First-principles data

VZrC$_2$ [No. 166] | PBEsol | density of electronic states g(E) within roughly 0.2 eV on either side of the Fermi level: 0.435 states/eV per atom | average Fermi velocity: 4.066 10⁵ m/s
AlB2-type LuB$_2$(11$\bar{2}$0) slab [No. 191], 6.4 Å film | rev-vdW-DF2 (remark: doubtful) | density of electronic states g(E) within roughly 0.2 eV on either side of the Fermi level: 0.521 states/eV per atom
RuIr [C2/m], (100) surface, 17.5 Å film | r2SCAN | density of electronic states g(E) within roughly 0.2 eV on either side of the Fermi level: 1.007 states/eV per atom
rocksalt ScN | AM05 | density of electronic states g(E) within roughly 0.2 eV on either side of the Fermi level: 0.031 states/eV per atom
ordered Ta$_{0.5}$Nb$_{0.5}$C(10$\bar{1}$0) slab [No. 166], 5.4 Å film | r2SCAN | density of electronic states g(E) within roughly 0.2 eV on either side of the Fermi level: 0.324 states/eV per atom
Hf2Ti2NbN5 [Imm2], (010) surface, 8.8 Å film | PBEsol (remark: doubtful) | density of electronic states g(E) within roughly 0.2 eV on either side of the Fermi level: 0.368 states/eV per atom
ordered WSe$_{0.25}$Te$_{1.75}$ [No. 6], 2D form, 2 layers | optB86b-vdW | density of electronic states g(E) within roughly 0.2 eV on either side of the Fermi level: 0.221 states/eV per atom
ordered Hf$_{0.5}$Ti$_{0.5}$Si$_2$(010) slab [No. 38], 7.2 Å film | r2SCAN | density of electronic states g(E) within roughly 0.2 eV on either side of the Fermi level: 0.664 states/eV per atom
FeCo(010) slab [No. 65], 6.0 Å film | LDA | density of electronic states g(E) within roughly 0.2 eV on either side of the Fermi level: 0.988 states/eV per atom | degree of spin polarisation around E$_F$: -58.24 % | maximum atom-resolved spin moment: 2.649 μ_B
Ni2GeSi [Pmc21], (010) surface, 17.2 Å film | PBE | density of electronic states g(E) within roughly 0.2 eV on either side of the Fermi level: 0.453 states/eV per atom
α-WSi$_2$ | AM05 (remark: doubtful) | density of electronic states g(E) within roughly 0.2 eV on either side of the Fermi level: 0.085 states/eV per atom
C49 TiSi$_2$(001) slab [No. 63], 5.4 Å film | PBE | density of electronic states g(E) within roughly 0.2 eV on either side of the Fermi level: 0.516 states/eV per atom
TaZrC$_2$(10$\bar{1}$0) slab [No. 166], 4.6 Å film | PBEsol | density of electronic states g(E) within roughly 0.2 eV on either side of the Fermi level: 0.652 states/eV per atom
Al$_2$CuNi(110) slab [No. 123], 4.1 Å film | PBEsol (remark: doubtful) | density of electronic states g(E) within roughly 0.2 eV on either side of the Fermi level: 0.365 states/eV per atom
C14 Al$_2$Hf(10$\bar{1}$0) slab, 13.5 Å film | LDA | density of electronic states g(E) within roughly 0.2 eV on either side of the Fermi level: 0.454 states/eV per atom
WGeSi(110) slab [No. 107], 6.9 Å film | PBE (remark: doubtful) | density of electronic states g(E) within roughly 0.2 eV on either side of the Fermi level: 0.617 states/eV per atom
Sn$_4$Ni$_3$ [No. 12] | LDA | density of electronic states g(E) within roughly 0.2 eV on either side of the Fermi level: 0.425 states/eV per atom
SnPb2SiCGe3 [Amm2] | PBEsol | density of electronic states g(E) within roughly 0.2 eV on either side of the Fermi level: 0.154 states/eV per atom
pyrite PdSe$_2$(010) slab, 9.5 Å film | r2SCAN | density of electronic states g(E) within roughly 0.2 eV on either side of the Fermi level: 0.354 states/eV per atom
Mo$_2$TiHfSi$_4$(100) slab [No. 12], 12.5 Å film | r2SCAN | density of electronic states g(E) within roughly 0.2 eV on either side of the Fermi level: 0.391 states/eV per atom
CuAl$_2$, slab model of the (100) surface, about 13 Å thick | r2SCAN (remark: doubtful) | density of electronic states g(E) within roughly 0.2 eV on either side of the Fermi level: 0.327 states/eV per atom
TiSi(010) slab [No. 65], 10.5 Å film | WC | density of electronic states g(E) within roughly 0.2 eV on either side of the Fermi level: 0.744 states/eV per atom
Sn$_4$Pt(001) slab [No. 68], 6.4 Å film | r2SCAN | density of electronic states g(E) within roughly 0.2 eV on either side of the Fermi level: 0.465 states/eV per atom
ordered Hf$_{0.5}$Ti$_{1.5}$N(010) slab [No. 38], 7.0 Å film | PBEsol | density of electronic states g(E) within roughly 0.2 eV on either side of the Fermi level: 0.842 states/eV per atom